DFT results

Compound & System & Method & Remark & Maximum guest harmonic frequency in the frozen-host approximation [cm-1] & Guest harm. vib. freq. (2nd highest, glass fixed) [cm-1] \\
\hline
FSG (SiOF) with 7 at.% F (modeled as Si36F8O68) & one Ar atom, at the transition state in the bottleneck of one simulation cell, centered 2.44 Å from the nearest atom of the unperturbed glass, shortest contact Ar···F 2.76 Å & r2SCAN+rVV10 & the glass is a bond-switching model & 180 & 130 \\